Simulation summary

| compound | method | remark | rate per path of exchange with a surface atom (25 °C) [s⁻¹] | rate per path of exchange with a surface atom (100 °C) [s⁻¹] | rate per path of exchange with a surface atom (250 °C) [s⁻¹] | rate per path of exchange with a surface atom (400 °C) [s⁻¹] |
|---|---|---|---|---|---|---|
| single adatom of Ru on Cu(100) with one quarter of its top-layer sites taken by Al | transition-state theory on PBEsol with r²SCAN+rVV10's prefactor | not checked against measurements; the added element's arrangement is assumed; the prefactor is assumed, and may be tenfold off | 0.38 | 150 | 140000 | 6.2e+06 |